Q: What does HSE06 give for a neutral C interstitial in Ru2CoAl3 in P4/nmm (24-atom cell, from the pure elements) (remark: doubtful: it includes the strain energy of another functional's geometry)?
A: The defect formation energy is 1.40 eV.

Q: What does r²SCAN+rVV10 give for Sc3Ni3LiZn2Al3 in Imm2?
A: The energy of formation is -0.50 eV/atom.

Q: What does HSE06 give for a Cr<sub>2</sub>WMoN<sub>4</sub>(11-20) slab in P-6m2, no. 187 (film thickness 5.6 Å)?
A: The net moment is 0.51 μB/atom.

Task: estimate the HSEsol result for the (0001) surface of Ti2VMo2 in R-3m (18.0 Å film) (remark: doubtful: it includes the strain energy of another functional's geometry).
Answer: surface energy 2.69 J/m2